DFT results

| Compound | Space group | Method | Result |
|---|---|---|---|
| Ti4HgPbC2 | #187 | PBEsol | density of states within about 0.2 eV of the Fermi energy 0.407 states/eV per atom; G_VRH 89.13 GPa; Hill Young's modulus EH 220.7 GPa; C11 290.7 GPa; C12 86.88 GPa; C13 64.63 GPa |
| PtPdGeSi | #11 | PBE | density of states within about 0.2 eV of the Fermi energy 0.286 states/eV per atom |